First-principles data

Compound & Case & Functional & Remark & Result \\
\hline
gaseous Sn(tBu)(NMe2)3 & name: (tert-butyl)tris(dimethylamido)tin & G0W0@ωB97X-D3(BJ)//ωB97X-D3(BJ) & not checked against measurements & binding energy of occupied level 20 (counted from the highest, with levels of like energy grouped) 25.3 eV; binding energy of occupied level 21 (counted from the highest, with levels of like energy grouped) 27.0 eV \\
gaseous Sn(hmds)2 & name: bis(bis(trimethylsilyl)amido)tin & G0W0@ωB97X-D3(BJ)//ωB97X-D3(BJ) & not checked against measurements & binding energy of occupied level 20 (counted from the highest, with levels of like energy grouped) 22.4 eV; binding energy of occupied level 21 (counted from the highest, with levels of like energy grouped) 22.7 eV; binding energy of occupied level 22 (counted from the highest, with levels of like energy grouped) 24.4 eV \\
gaseous Ga(CH2SiMe3)Cl2 & name: dichloro(trimethylsilylmethyl)gallium & G0W0@ωB97X-D3(BJ)//ωB97X-D3(BJ) & not checked against measurements & binding energy of occupied level 20 (counted from the highest, with levels of like energy grouped) 27.2 eV \\
gaseous Si(NEtMe)(OMe)3 & name: (ethylmethylamino)trimethoxysilane & G0W0@ωB97X-D3(BJ)//ωB97X-D3(BJ) & not checked against measurements & binding energy of occupied level 20 (counted from the highest, with levels of like energy grouped) 21.8 eV; binding energy of occupied level 21 (counted from the highest, with levels of like energy grouped) 22.3 eV; binding energy of occupied level 22 (counted from the highest, with levels of like energy grouped) 22.7 eV; binding energy of occupied level 23 (counted from the highest, with levels of like energy grouped) 23.9 eV; binding energy of occupied level 24 (counted from the highest, with levels of like energy grouped) 27.7 eV; binding energy of occupied level 25 (counted from the highest, with levels of like energy grouped) 30.8 eV \\